Calculated properties

Within HISS, an unsaturated bond on a Si atom bonded to three O atoms, close to the interface of SiO2 on Si0.75Ge0.25(110) strained to match Si (4.3 Å into the amorphous SiO2 from interface 2, total charge 0, reaction: Si-Cl + H2O → Si-OH + HCl) (remark: one path at one site in one model; an end point may not be fully relaxed; the path dips below its start; not checked against measurements) is found to have a ΔE_IS relative to a lone neutral passivated DB and H2O gas of -0.01 eV.